Computed values

Crystal & Symmetry & Case & Method & Calculated E$_{gap}$ [eV] \\
\hline
Na2Li2SrP2 & R-3m & (11-20) surface, 4.4 Å film & HSE06 & 1.15 \\
Ge$_3$Si$_2$C & I$\bar{4}$m2 & (100) surface plane, 5.5 Å thick hydrogen-passivated film & HSE06 & 1.21 \\
intermetallic CaLa$_2$Ni$_4$Ga$_2$ & C2/m & (001) surface plane, 8.0 Å thick film & LDA & 0.00 \\
intermetallic MgZr & - & (001) surface slab, ≈10-Å-thick layer, film plane {100} in the underlying cubic frame, outermost Mg exchanged for Cd & HSE06 & 0.00 \\